Positive charge carriers (holes) in rhombohedral ScInB2O6 in R-3, rhombohedral was studied in r²SCAN with spin–orbit coupling, where its Seebeck coefficient at 900 K and a carrier concentration of 1e+18 cm⁻³ equals 819 μV/K, its Seebeck coefficient at 900 K and a carrier concentration of 1e+19 cm⁻³ equals 620 μV/K, its Seebeck coefficient at 900 K and a carrier concentration of 1e+20 cm⁻³ equals 422 μV/K and its Seebeck coefficient at 900 K and a carrier concentration of 1e+21 cm⁻³ equals 228 μV/K.
Electrons in Sc(NH3)Cl3 in P-1 was studied in HSE06 with spin–orbit coupling, where its Seebeck coefficient at 900 K and a carrier concentration of 1e+18 cm⁻³ equals -796 μV/K, its Seebeck coefficient at 900 K and a carrier concentration of 1e+19 cm⁻³ equals -598 μV/K, its Seebeck coefficient at 900 K and a carrier concentration of 1e+20 cm⁻³ equals -399 μV/K and its Seebeck coefficient at 900 K and a carrier concentration of 1e+21 cm⁻³ equals -202 μV/K.
Within HSE06 with spin–orbit coupling, positive charge carriers (holes) in hexagonal PdCaTe in P6_3/mmc, hexagonal is found to have a Seebeck coefficient at 900 K and a carrier concentration of 1e+18 cm⁻³ of 81 μV/K, a Seebeck coefficient at 900 K and a carrier concentration of 1e+19 cm⁻³ of 187 μV/K and a Seebeck coefficient at 900 K and a carrier concentration of 1e+20 cm⁻³ of 129 μV/K.
CB electrons in tetragonal Cu2Bi2O2TeSe in P4mm, tetragonal was studied in r²SCAN with spin–orbit coupling (remark: The undoped crystal's own electrons and holes change the coefficient by 10 μV/K or more up to 10¹⁹ per cm³ at 300 K, up to 10²⁰ at 600 K and up to 10²⁰ at 900 K, and the second set's often at heavier doping and lower temperature too. Those values, of which some even have their sign reversed, hang on the gap, and on giving electrons and holes the same relaxation time. r2SCAN usually makes a gap too narrow. HSE06 gives these bands a gap of 0.25 eV), where its Seebeck coefficient at 900 K and a carrier concentration of 1e+18 cm⁻³ equals -16 μV/K, its Seebeck coefficient at 900 K and a carrier concentration of 1e+19 cm⁻³ equals -21 μV/K, its Seebeck coefficient at 900 K and a carrier concentration of 1e+20 cm⁻³ equals -65 μV/K and its Seebeck coefficient at 900 K and a carrier concentration of 1e+21 cm⁻³ equals -99 μV/K.